DFT results

## pyrite-type ruthenium(IV) sulfide, external pressure of 3 GPa
r2SCAN results
direction-averaged hole mass mh (harmonic mean): 0.958 m₀

## Pb2GaNbO6 (Amm2)
PBE results
direction-averaged hole mass mh (harmonic mean): 0.572 m₀

## LaSbSc2O6 (R32)
PBEsol results
direction-averaged hole mass mh (harmonic mean): 1.619 m₀

## karrooite (magnesium dititanate), biaxial ε∥ = -1%, (100) plane
SCAN results
remark: doubtful
direction-averaged hole mass mh (harmonic mean): 1.037 m₀

## magnesium metagermanate (C2/m), biaxial ε∥ = +3%, (001) plane
PBEsol results
remark: doubtful
direction-averaged hole mass mh (harmonic mean): 1.252 m₀

## Pb2HfZrO6 (P4/mmm)
PBE results
remark: doubtful
direction-averaged hole mass mh (harmonic mean): 1.728 m₀

## HfSSe (P3m1), biaxial ε∥ = +3%, (0001) plane
PBE+D3(BJ) results
direction-averaged hole mass mh (harmonic mean): 0.285 m₀
ΔE vs. the undeformed cell: 18.53 meV per atom
⟨σ∥⟩ (tension positive): 4.187 GPa

## W2Se3Te, sheet, +3.2% biaxial strain in its plane
PBE results
remark: doubtful
direction-averaged hole mass mh (harmonic mean): 2.199 m₀

## ScGaZnO4 (R3m)
PBE results
remark: doubtful
direction-averaged hole mass mh (harmonic mean): 1.250 m₀

## BaCaTi2O6 (Fm-3m)
vdW-DF-cx results
remark: doubtful
direction-averaged hole mass mh (harmonic mean): 1.167 m₀

## SnMgSeTe (P3m1)
GLLB-SC results
direction-averaged hole mass mh (harmonic mean): 0.184 m₀

## Mg4ZnCdO6 (Pm)
mBJ results
direction-averaged hole mass mh (harmonic mean): 1.764 m₀

## lithium metatantalate (R-3c), external pressure of 4 GPa
AM05 results
remark: doubtful
direction-averaged hole mass mh (harmonic mean): 1.610 m₀

## KLaTi2O6 (Amm2), sheared by +3.6% between the [001] and [100] axes
PBE results
remark: doubtful
direction-averaged hole mass mh (harmonic mean): 1.293 m₀

## anatase titanium(IV) oxide (I41/amd)
PBEsol results
direction-averaged hole mass mh (harmonic mean): 1.397 m₀
expt.: hole mass 0.8 m_e (anatase)

## SrCaO2 (R-3m)
SCAN results
direction-averaged hole mass mh (harmonic mean): 0.898 m₀

## Rb3Ca2Cl7 (I4/mmm)
mBJ results
remark: doubtful
direction-averaged hole mass mh (harmonic mean): 3.362 m₀

## orthorhombic germanium(II) selenide, under uniaxial strain of -1.5% in the [001] direction
rSCAN results
remark: doubtful
direction-averaged hole mass mh (harmonic mean): 0.372 m₀

## CaAl2TiO6 (P4/mmm)
PBEsol results
direction-averaged hole mass mh (harmonic mean): 0.605 m₀

## Sn3GeSi2N8 (Pm), under uniaxial strain of +1.5% in the [010] direction
optB88-vdW results
remark: doubtful
direction-averaged hole mass mh (harmonic mean): 1.681 m₀

## ScInSn2Al2O8 (Pm), at 3 GPa
r2SCAN results
remark: doubtful
direction-averaged hole mass mh (harmonic mean): 1.216 m₀

## Hf2ZrTi2S10, 2D sheet, -1% in-plane uniaxial strain perpendicular to the shortest lattice vector
PBEsol results
direction-averaged hole mass mh (harmonic mean): 0.187 m₀
ΔE vs. the undeformed cell: 1.060 meV per atom
σ2D (uniaxial, tensile positive): -0.809 N/m

## MgLaYO4 (I4mm)
LDA (VWN) results
direction-averaged hole mass mh (harmonic mean): 1.432 m₀

## WMoTe4 (P-6m2)
rev-vdW-DF2 results
remark: doubtful
direction-averaged hole mass mh (harmonic mean): 1.454 m₀